First-principles data

## orthorhombic Mg2CdZnO4 (Pmmm, No. 47)
r2SCAN+rVV10 results
electron effective mass: 0.25 m_e

## hexagonal NaCuS (P6_3/mmc, No. 194)
r2SCAN results
electron effective mass: 0.17 m_e

## orthorhombic Ba4BiSbO8 (Cmmm, No. 65)
r2SCAN+D3(BJ) results
electron effective mass: 0.51 m_e

## hexagonal ScInS2 (P6_3/mmc, No. 194)
r2SCAN results
electron effective mass: 0.41 m_e

## ZnGeN2 (I-42d)
WC results
electron effective mass: 0.17 m_e

## monoclinic CuCdAlSe3 (Cm, No. 8)
r2SCAN results
electron effective mass: 0.12 m_e

## monoclinic NbOClBr2 (C2, No. 5)
r2SCAN+D3(BJ)-ATM results
electron effective mass: 3.83 m_e

## monoclinic Al4SnO8 (C2/m, No. 12)
r2SCAN results
electron effective mass: 0.43 m_e

## monoclinic YInGaAlN4 (Pm, No. 6)
MS-PBEl results
electron effective mass: 0.20 m_e

## CsO2Cl (C2/c)
GAM results
electron effective mass: 1.80 m_e

## rhombohedral Ag2CaGeCl6 (R3, No. 146)
vdW-DF3-opt2 results
electron effective mass: 1.20 m_e

## trigonal In4Ga2P3As3 (P3m1, No. 156)
r2SCAN+rVV10 results
electron effective mass: 0.05 m_e